Computed values

When the monoclinic Hf0.5Zr0.5O2 (P21/c) (010) surface (bare, lowest termination found) is calculated with r2SCAN+rVV10 (remark: not checked against measurements), the surface energy is 1.71 J/m².

We ran r2SCAN on HSE06 geometries on a Zn-on-Si substitution in sinoite (Si2N2O) (charge +1, spin 3/2, about C1 symmetry, nucleus: O with 2 Si at 1.61 to 1.64 Å, 3.57 Å from the atom with the most spin) (remark: not fully relaxed) and found that its quadrupole coupling eQVzz/h of ¹⁷O is -4.74 MHz and its net spin on the atom (in its Voronoi cell) is 0.028 electrons.

We ran a collision-limit estimate on PBE0-D3(BJ) on the gas-phase reaction Si(CH2SiMe3)F3 → SiF3 + CH2SiMe3 (remark: not checked against measurements) and found that its log10 of an upper bound on the high-pressure rate constant in s⁻¹ (200 °C) is -26.1, its log10 of an upper bound on the high-pressure rate constant in s⁻¹ (300 °C) is -18.0 and its log10 of an upper bound on the high-pressure rate constant in s⁻¹ (400 °C) is -12.4.

When antipolar orthorhombic (Pbca) HfO2 doped with 3.12 cat.% C (cell and ions relaxed to zero stress, single Hf31CO64 SQS cell) is calculated with r2SCAN+rVV10 (remark: not checked against measurements), the energy relative to the polar Pca21 phase is -15.2 meV per formula unit.